Simulation summary

At the r²SCAN level, tetragonal CoNi6Ta (P4/mmm) shows a ⟨V_Bader⟩(Ta) of 12.2 Å³, a ⟨V_Bader⟩(Co) of 10.6 Å³ and a ⟨V_Bader⟩(Ni) of 11.3 Å³. According to r²SCAN, hexagonal BaGa6La2 (P6/mmm) has a ⟨V_Bader⟩(Ba) of 26.7 Å³, a ⟨V_Bader⟩(La) of 25.5 Å³ and a ⟨V_Bader⟩(Ga) of 25.1 Å³. At the r²SCAN level, rhombohedral Ag2Pd7Y3 (R-3m) shows a ⟨V_Bader⟩(Y) of 16.1 Å³, a ⟨V_Bader⟩(Pd) of 19.7 Å³ and a ⟨V_Bader⟩(Ag) of 18.7 Å³. At the r²SCAN level, monoclinic F2NNaO4S2 (P21/c) shows a ⟨V_Bader⟩(Na) of 8.6 Å³, a ⟨V_Bader⟩(N) of 16.3 Å³, a ⟨V_Bader⟩(S) of 4.1 Å³, a ⟨V_Bader⟩(O) of 18.2 Å³ and a ⟨V_Bader⟩(F) of 16.0 Å³.